Simulation summary

At the r²SCAN+rVV10 level, the reaction C2H2(g) → C2H2* (addition to dangling bonds; one C atom bonds to each site) at the two atoms of one dimer (bare Si and bare Si) on bare Si(001)-2×1 surface (2.36 nm² simulation cell) (remark: one of the step's bonds has already formed) shows a ΔZPE_ads before reaction of 0.02 eV.
According to r²SCAN+rVV10, the ligand transfer O* + NbCl5 → O-NbCl4* + Cl*, which hands Cl to a top Mo atom (originally bonded to 6 O) on pristine α-MoO3(010) (in-plane supercell area: 1.29 nm2) (remark: the slab may be too thin) has a zero-point energy correction to the pre-reaction adsorption energy of 0.02 eV and a zero-point contribution to the reaction energy, referenced to the separated reactants and taken to the product of 0.03 eV.
At the r²SCAN+rVV10 level, the reaction SiMe2(NMe2)2 → SiMe2(NMe2)* + NMe2* (dissociative adsorption) on pristine TiN(100) surface (1.16 nm² simulation cell) (remark: its electronic state is in doubt) shows a ΔZPE_ads before reaction of -0.01 eV.
According to r²SCAN+rVV10, the reaction H2O(g) → OH* + H* (dissociative adsorption; OH goes to the In atom and H to the N atom) at two bonded surface atoms (bare In and bare N) on clean InN(10-10) (1.61 nm² cell) has a ΔZPE_ads before reaction of 0.07 eV and a ΔE_ZPE of the product state, referenced to the separated reactants of 0.09 eV.